Q: What does r2SCAN+rVV10 give for the reaction PH3(g) → PH2* + H* (dissociative adsorption) at the two atoms of one dimer (bare Si and bare Si) on bare silicon (001) wafer surface, 2×1 reconstructed (2.36 nm² surface cell)?
A: The length of the new P-Si bond in the product is 2.27 Å and the length of the new H-Si bond in the product is 1.49 Å.